ordered Sn0.25Si0.75O2 (space group C2, No. 5) / DFT (LDA) (remark: doubtful: it includes the strain energy of another functional's geometry) / ΔHf: -2.71 eV per atom
MnCoB2 (space group I-4m2, No. 119) / DFT-PBE (remark: doubtful: it includes the strain energy of another functional's geometry) / ΔHf: -0.42 eV per atom